crystal & space group & method & V/N [Å³ per atom] \\
\hline
rock-salt BaO & Fm-3m & PBE & 22 \\